First-principles data

1. gaseous CFCl2, name: dichlorofluoromethyl radical: binary-encounter-Bethe (BEB) theory on G0W0 levels//ωB97X-D3(BJ) (remark: not checked against measurements) electron impact energy at maximum σ$_{ion}$ 80 eV
2. gaseous AsCl2(hmds), name: (bis(trimethylsilyl)amino)dichloroarsine: binary-encounter-Bethe (BEB) theory on Hartree-Fock orbitals with an ωB97M-V threshold (remark: not checked against measurements) electron impact energy at maximum σ$_{ion}$ 72 eV
3. gaseous PCl2(OtBu), name: (tert-butoxy)dichlorophosphine: binary-encounter-Bethe (BEB) theory on G0W0 levels//ωB97X-D3(BJ) (remark: not checked against measurements) electron impact energy at maximum σ$_{ion}$ 73 eV
4. gaseous InCl(OiPr), name: chloro(isopropoxo)indium: binary-encounter-Bethe (BEB) theory on G0W0 levels//ωB97X-D3(BJ) (remark: not checked against measurements) electron impact energy at maximum σ$_{ion}$ 76 eV
5. gaseous Al(OMe)2, name: dimethoxoaluminium: binary-encounter-Bethe (BEB) theory on G0W0 levels//ωB97X-D3(BJ) (remark: not checked against measurements) electron impact energy at maximum σ$_{ion}$ 76 eV
6. gaseous N2F4, name: tetrafluorohydrazine: binary-encounter-Bethe (BEB) theory on G0W0 levels//ωB97X-D3(BJ) (remark: not checked against measurements) electron impact energy at maximum σ$_{ion}$ 118 eV
7. gaseous Zn(NMe2)2, name: bis(dimethylamido)zinc: binary-encounter-Bethe (BEB) theory on G0W0 levels//ωB97X-D3(BJ) (remark: not checked against measurements) electron impact energy at maximum σ$_{ion}$ 78 eV
8. gaseous GeCl4(NHMe2), name: tetrachloro(dimethylamine)germanium: binary-encounter-Bethe (BEB) theory on G0W0 levels//ωB97X-D3(BJ) (remark: not checked against measurements) electron impact energy at maximum σ$_{ion}$ 70 eV